Computed values

the reaction COH* → CO* + H* on Si-terminated NbSi2(10-12) was studied in RPBE//rev-vdW-DF2, where its E_TS − E_IS, with the adsorbed reactant as initial state equals 0.58 eV. a 180°-twisted HfS2 bilayer with AbC AcB stacking (notation starts at the bottom, capitals mark anions, charge added by symmetric dual gating, carriers thermalized at 300 K, structure kept fixed) was studied in rev-vdW-DF2 with spin-orbit coupling (remark: not checked against measurements), where its layer-resolved carrier fraction (layer 1 from the bottom, n_e = 0.3×10¹³ cm⁻²) equals 0.29, its layer-resolved carrier fraction (layer 2 from the bottom, n_e = 0.3×10¹³ cm⁻²) equals 0.71, its layer-resolved carrier fraction (layer 1 from the bottom, n_e = 1×10¹³ cm⁻²) equals 0.38, its layer-resolved carrier fraction (layer 2 from the bottom, n_e = 1×10¹³ cm⁻²) equals 0.62, its layer-resolved carrier fraction (layer 1 from the bottom, n_e = 3×10¹³ cm⁻²) equals 0.45 and its layer-resolved carrier fraction (layer 2 from the bottom, n_e = 3×10¹³ cm⁻²) equals 0.55. the electron-impact fragmentation of IrCl3Br gas into the cation IrCl3⁺ and the atomic anion Br⁻ was studied in CCSD(T)//ωB97X-D3(BJ) (remark: not checked against measurements; a ground state's spin is unsure), where its thermodynamic threshold energy at 0 K equals 7.84 eV. Within ωB97M-V/SMD//B3LYP-D4, H3PO4-mediated Hf–O bond scission in the HfO2 model cluster Hf(OH)3-OHf(OH)3 in water (3 additional explicit H₂O, etchant at 1 mol L⁻¹, path starting with binding of the new group at the metal center) (remark: this method missed its lab check; a lower path may exist; the metal has fewer neighbors than in many solids, so may react far more easily than its film; the metal may hold too few waters; ωB97M-V's barriers on metals are below measured ones; forms with a further bridge, which can be much lower, were left out) is found to have a free energy of activation ΔG_act (25 °C, max. rise from reactants or any prior minimum, even off-path) of 54.3 kJ/mol and a log10(k_Eyring/s⁻¹) per bond at 25 °C with 1 mol/L etchant of 3.3. A W-for-Zr substitution in ordered Hf0.5Zr0.5O2 (Cmmm, orthorhombic) was studied in r2SCAN with HSE06 band edges (remark: such peaks were too low in GaN), where its photoluminescence peak energy for radiative recombination of a valence-band hole with the defect in charge state +1 equals 1.90 eV. Within a collision-limit estimate on CCSD(T)//PBE0-D3(BJ), the gas-phase reaction YCp2(NHMe) → YCp2 + NHMe (remark: not checked against measurements; the program warned about an electronic state) is found to have a maximum possible log10 k∞ at 200 °C, k∞ in s⁻¹ of -23.7, a maximum possible log10 k∞ at 300 °C, k∞ in s⁻¹ of -16.1 and a maximum possible log10 k∞ at 400 °C, k∞ in s⁻¹ of -10.8. an isolated system of one neutral phosphorus atom and one neutral tungsten atom (lowest electronic state found, classical scattering, repulsive part of the potential, vs. center-of-mass energy) was studied in scalar-relativistic LDA (remark: not checked against measurements), where its momentum-transport cross section for collisions at 100 eV equals 3.92 Å², its momentum-transport cross section for collisions at 300 eV equals 2.44 Å², its momentum-transport cross section for collisions at 1000 eV equals 1.28 Å² and its momentum-transport cross section for collisions at 3000 eV equals 0.659 Å². Within RPBE//rev-vdW-DF2, cyclo-C(CH2)CHCHCHCH adsorbed on the Al/Sc-terminated Al3Sc(111) surface (remark: the same calculation in rev-vdW-DF2 missed its lab check) is found to have an E_ad (negative = bound) of -1.20 eV and a formation energy ΔE_f with respect to gaseous CH4 and H2 of 7.23 eV.